Simulation summary

| Formula | Space group | System | Theory | Remark | Result |
|---|---|---|---|---|---|
| C3Ge3Si2 | Pmm2 | - | PET-OMat-S (machine-learned potential) | - | enthalpy of formation 0.35 eV per atom |
| Co2PtNi | I4/mmm | - | EAM (force field) | without LO-TO splitting | maximum zone-center phonon frequency (no LO-TO splitting) 280 1/cm |
| Cs2NaZnF6 | Fm-3m | at 16 GPa | r²SCAN+D3(BJ) | doubtful: the average over energy may be far from the value at the Fermi level itself, and can even change the other way | near-Fermi-level density of states (DOS, window half-width ≈ 0.2 eV) 1.015 states/eV per atom |
| CoNiAl2 | P4/mmm | - | GGA-PBEsol | - | total magnetic moment per atom 0.11 μB per atom |